* a-InGaZnO4 at a low density of 5.24 g/cm³, In atom (bonded to 5 O; to 4 O without the defect; 2.82 Å from the defect) at an O vacancy holding one H (charge +1; as H on metal; the missing O was bonded to 2 In and 2 Zn; nearest metals Zn at 1.7 Å, In at 2.3 Å, Zn at 2.4 Å, In at 2.8 Å and Zn at 4.3 Å): HSE06 on r2SCAN geometries (remark: such values missed their lab check, which had only other elements; a learned potential made the glass; includes a lasting rearrangement of the glass; the sign means little, as η is near 1) ¹¹⁵In quadrupolar coupling constant C_Q 247 MHz